Simulation summary

a single Mo adatom on graphene under 3% of biaxial tension; transition-state theory on PBEsol (remark: the same calculation in r2SCAN+rVV10 missed its lab check on barriers; assumes that the spin changes freely along the path; functionals disagree on its spin; the prefactor is assumed, and may be tenfold off); rate constant k_hop(25 °C) per path, easiest direction 110 s⁻¹; rate constant k_hop(100 °C) per path, easiest direction 19000 s⁻¹; rate constant k_hop(250 °C) per path, easiest direction 8e+06 s⁻¹; rate constant k_hop(400 °C) per path, easiest direction 2.4e+08 s⁻¹
H/Si(110) (H-capped everywhere but the reacting site), those unreacted Si-H bonds that were held in place (8 per cell) around the step SiH2Cl2(g) → SiHCl2* + H* (at two bonded surface atoms (bare Ge and bare Ge)), 1.3 nm² surface cell; finite-field PBEsol (remark: not checked against measurements; each bond is taken as a local mode); total stretching-mode intensity IIR before the reaction step (surface-normal field) 57 km/mol
amorphous In2O3, reaction In-O + H2 → In-H + H-O of one molecule with one In-O bond, at one 2.05 Å bond picked for a low product, with the attacked In bonded to 5 O, and the leaving O to 3 In at angles of 100° and 141° to the bond; PBE0-D3(BJ) on r²SCAN+rVV10 geometries (remark: a learned potential made the glass); calculated HOMO–LUMO gap at Γ of the initial molecule-free cell 2.79 eV; calculated Eg(Γ) of the cell in the reactant complex 2.90 eV
bare Ru(0001), band of the antisymmetric C-H stretch of CH2 bonded to C and three Ru (one mode per cell) at the reacting site after the step ZnEt* → Zn* + Et* (earlier: ZnEt2 dissociates at its bond to Et), 1.0 nm² cell; rev-vdW-DF2 (remark: the product may have lower forms); average length of the bonds undergoing the stretching vibration 1.163 Å
6-atom Bi cluster on the Al(111) surface, most favorable stacked or standing-up configuration; r²SCAN+rVV10; r_min(Bi-Bi) within the cluster 3.01 Å; shortest distance to a surface Al atom 2.78 Å; μ_spin(cluster), Hirshfeld 0.0 μB; cluster adhesion energy referenced to the unrelaxed gas-phase cluster in its supported shape (positive means bound) 8.58 eV
hydroxylated α-cristobalite SiO2(101) (single silanols, 4.9 OH/nm²), Si atom (in CH5O3Si; bonded to H, O and C, and to O of the surface) of the adsorbed product of the step O-SiH2Me* + O3 → O-SiHMe(OOOH)* (earlier: SiH3Me binds at O-H and loses H as H2), adsorbed at a surface density of 0.61 × 10¹⁴ per cm²; r²SCAN on r²SCAN+rVV10 geometries (remark: the product may have lower forms); Bader charge on Si in the ground state 2.95 e; atoms-in-molecules (AIM) charge on Si with the core vacancy present and its charge counted 2.56 e; change in adsorbate Bader electron population from the ground state to the core-hole state (overestimates electron transfer) 0.21
Sc,W-codoped polar orthorhombic HfO2 (Pca2₁) with 12.5% Sc and 6.25% W on the cation sites, no applied stress, random alloy modelled by one Hf26Sc4W2O64 SQS, single-domain, axis convention: 1 the longest axis, 3 parallel to P on the fluorite-referenced branch; r2SCAN (remark: not checked against measurements); e33 piezoelectric coefficient -1.55 C/m²; e31 piezoelectric coefficient -2.59 C/m²; e32 piezoelectric coefficient -1.73 C/m²; e15 piezoelectric coefficient -0.47 C/m²; e24 piezoelectric coefficient 0.53 C/m²
otherwise unpassivated InSb(110) surface, reaction H2(g) + CH3* → H* + CH4(g) (exchange with a surface group; the molecule's H atom bonds to the surface group's C atom, and the rest of the molecule stays on the surface) at a surface In atom, co-adsorbed H on an adjacent Sb, slab supercell with 1.80 nm² surface area per side; r²SCAN+rVV10; ZPE contribution to the surface reaction barrier Ea, referenced to the adsorbed reactant 0.01 eV; ΔE_ZPE of the TS with respect to the separated reactants 0.06 eV; change in the pre-reaction adsorption energy on including ZPE 0.05 eV; ΔE_ZPE of the overall reaction, from separated reactants to separated products 0.14 eV
reaction H2* → 2 H* on Al-terminated θ-CuAl2(001) precovered with 21.9 H per nm², supercell area of 1.46 nm²; harmonic transition-state theory on optB88-vdW//rev-vdW-DF2 (remark: the same calculation in rev-vdW-DF2 missed its lab check on clean surfaces' barriers; a stray imaginary mode, so a lower structure may lie near; the surface itself rearranges; the layer rearranges into a higher form than its reference, and a lower one may exist); lg(k_fwd/s⁻¹) at 200 °C -6.4; lg(k_fwd/s⁻¹) at 300 °C -3.8; lg(k_fwd/s⁻¹) at 400 °C -1.9
ordered Hf0.5Zr0.5O2 [Pc], complex formed by an aluminum-for-hafnium substitution and a scandium-for-hafnium substitution, polar orthorhombic phase, Hf and Zr in alternate (001) planes, charge -1, spin 1/2, about C1 symmetry, nucleus: Sc with 7 O at 2.04 to 2.58 Å, part of the defect, 2.58 Å from the atom with the most spin; HSE06 (remark: not checked against measurements; this charge is never the stable one); nuclear quadrupole coupling constant of ⁴⁵Sc -20.0 MHz; quadrupole asymmetry parameter 0.70
InMe3 adsorbed on fluorinated wurtzite ZnO(0001), with 5.6 bridging F per nm², coverage 0.92 per nm², reacted: split into InC2H6 (on F) and CH3 (on Zn), 1 In-C bond opened; r²SCAN+rVV10 (remark: not checked against measurements; the slab has an unscreened polarization field; other products may be lower); ΔE_ads, reactive, from the gas phase (exothermic < 0) -2.17 eV
added carbon atom in amorphous Al60Ti40, in one cell, at the highest saddle of the easiest endless path, with nearby atoms Al 1.94, Ti 2.01, Ti 2.01, Ti 2.07, Al 2.13 Å away, without zero-point energy; RPBE on rescaled r²SCAN geometries (remark: not checked against measurements; for H in metallic glasses such barriers are mostly above the measured ones; a learned potential made the glass); permeation activation energy E_perm per atom, with bulk diamond as carbon reference 0.78 eV; Ea for diffusion 1.83 eV
amorphous In3GaZn2O8 with an amorphous Al2O3 overlayer, Ga atom (bonded to 4 O at 1.80 to 1.91 Å; 2.5 Å from the defect's centre; 0.5 Å into the amorphous In3GaZn2O8 from the interface) at an O vacancy with added F (charge +1; 1.8 Å into the amorphous Al2O3 from the interface) in a stack; PBEsol ΔSCF on HSE06 geometries (remark: atoms' shifts narrowly missed their lab check; one small model of the interface; includes a wider rearrangement of the stack); Ga 2p chemical shift from the average binding energy in the bulk-like region of the amorphous In3GaZn2O8 in the absence of the defect 0.26 eV; initial-state part of ΔEB(Ga 2p) w.r.t. the mean EB of interior sites in amorphous In3GaZn2O8 with the defect absent 0.09 eV; Ga 2p final-state shift, referenced to the mean peak position in the interior of the pristine amorphous In3GaZn2O8 0.17 eV
4H-SiC(0001), with one OH on each top Si atom, band of the bend of OH bonded to Si (the lower in wavenumber of 2 such; 10 modes per cell) at the reacting site before the step O-H* + HfCl4 → O-HfCl3* + HCl, 1.0 nm² cell; r²SCAN+rVV10 (remark: an idealized termination); harmonic wave number of the lowest-energy mode in the band 985 cm^-1; highest harmonic frequency in the band 1019 cm^-1
HfO2(-111) (monoclinic, hydroxylated, 2.3 terminal OH nm⁻² + 2.3 bridging OH nm⁻²), surface O atom (bonded to 3 Hf, and to Zr of the adsorbate; 1.5 Å below the adsorbate-free surface's top heavy atom) beside the adsorbed product of the step O-H* + O-Zr(C5H5)(NMe2)2* → (O)2Zr(C5H5)(NMe2)* + HNMe2 (earlier: ZrCp(NMe2)3 binds at O-H and loses NMe2 as HNMe2), adsorbed at a surface density of 0.76 × 10¹⁴ per cm²; r²SCAN+rVV10 (remark: the product may have lower forms); min. O-Hf bond distance 2.14 Å; longest O-Hf bond distance 2.22 Å; O(surface)-Zr(adsorbate) bond distance 2.45 Å
amorphous Ga-Zn oxide (Ga:Zn = 1:1), Zn atom (neighbours O at 1.93, 1.95 and 2.06 Å; H at 1.61 Å; nearest metal Zn at 2.58 Å; 1.61 Å from the defect) at an O vacancy holding two H (charge 0; as two H on metals; the missing O was bonded to 2 Ga and 1 Zn; nearest metals Ga at 1.7 Å, Ga at 2.9 Å, Ga at 3.1 Å, Zn at 3.6 Å and Ga at 3.7 Å); LAK on r²SCAN geometries (remark: such values missed their lab check; a learned potential made the glass; includes a lasting rearrangement of the glass); C_Q (e²qQ/h) of ⁶⁷Zn 21.2 MHz; η (EFG) 0.41
m-ZrO2, complex formed by a carbon-for-oxygen substitution and a fluorine-for-oxygen substitution, charge 0, spin 1/2, on the O site with 4 Zr at a mean 2.21 Å and the O site with 3 Zr at a mean 2.09 Å, about C1 symmetry, nucleus: F with 3 Zr at 2.12 to 2.35 Å, part of the defect, 2.64 Å from the atom with the most spin; r²SCAN on HSE06 geometries (remark: this charge is never the stable one); Voronoi spin population of the atom 0.000 electrons
In-substituted polar orthorhombic HfO2 with In on 6.25% of cation sites and 1.56% of the O sites vacant to compensate it, biaxially strained (-2%) (001) film, single Hf30In2O63 SQS, coherent polarization reversal through the tetragonal structure; LDA (remark: the same calculation in r2SCAN+rVV10 missed its lab check; real films switch at far lower fields); Ec,int from the path's maximum slope, forward direction 15.2 MV/cm; Ec (intrinsic, max. path slope, backward) 16.1 MV/cm
one H atom on freestanding h-BN monolayer with a 4-atom nanopore (one B and its 3 nearest neighbours missing); transition-state theory on RPBE-D3(0) on r²SCAN+rVV10 geometries (remark: not checked against measurements; bonds of the sheet break open; only between two bound sites, not for getting free; leaving the opening costs more; rough, by a factor of ten or more; no tunnelling); log10 k (k in s⁻¹) for crossing the sheet's penetration barrier at 25 °C, starting from the landing site 9.9; log10 k (k in s⁻¹) for crossing the sheet's penetration barrier at 400 °C, starting from the landing site 11.7
crystalline GaSb (F-43m) containing 6.25 Ge_Sb impurities per hundred Sb sites (1.1×10²¹ cm⁻³), neutral dopants in a periodic supercell, lattice constants fixed at the undoped r2SCAN+rVV10 values, without SOC; LAK on r²SCAN geometries (remark: not checked against measurements); Fermi energy below the valence band edge for jellium doping of the pure host to the same hole density 0.387 eV
a-InGaZnO4 (cooling rate 3 K/ps), Zn atom (neighbours O at 1.91, 1.97 and 2.05 Å; H at 1.87 Å; nearest metal Zn at 3.12 Å; 1.87 Å from the defect) at an O vacancy holding one H (charge +1; as H on metal; the missing O was bonded to 2 In and 2 Zn; nearest metals Zn at 1.9 Å, In at 2.0 Å, Zn at 2.3 Å, In at 2.4 Å and Ga at 3.4 Å); r2SCAN (remark: such values missed their lab check; a learned potential made the glass); C_Q (e²qQ/h) of ⁶⁷Zn -25.7 MHz; η (EFG) 0.42
tetragonal HfSiO4 [I41/amd], nickel-for-hafnium substitution, 0 charge state, S = 1, near-C1 symmetry; r²SCAN on HSE06 geometries; combined contribution of all hafnium atoms to the net spin magnetisation 0.01 electrons; combined contribution of all nickel atoms to the net spin magnetisation 1.73 electrons; combined contribution of all oxygen atoms to the net spin magnetisation 0.25 electrons; combined contribution of all silicon atoms to the net spin magnetisation 0.01 electrons
amorphous SiO2 with an amorphous Al2O3 overlayer, O atom (bonded to 1 H at 1.02 Å, 1 Si at 1.75 Å and 1 Al at 1.85 Å; bonded to the added H; 0.5 Å into the amorphous SiO2 from the interface) at interstitial H (charge +1; 0.1 Å into the amorphous Al2O3 from the interface) in a stack; HSE06 ΔSCF (remark: atoms' shifts narrowly missed their lab check; one small model of the interface; includes a wider rearrangement of the stack; includes this model's interface dipole); O 1s chemical shift from the average binding energy in the bulk-like region of the amorphous Al2O3 in the absence of the defect 2.60 eV
amorphous Na2Si2O5, reaction Si-O + HF → Si-F + H-O of one molecule with one Si-O bond, at one 1.61 Å bond picked as typical, with the attacked Si bonded to 4 O, and the leaving O to 2 Si at an angle of 162° to the bond; r²SCAN+rVV10 (remark: barely checked against measurements; a learned potential made the glass; other bonds change too; probably about 0.2 eV too low, to judge by coupled cluster on molecules; the search is unsure in glasses with a metal; leaves out any barrier to the bond's final parting; a higher saddle may lie on the way); barrier height ΔE‡ relative to the infinitely separated molecule and glass 0.78 eV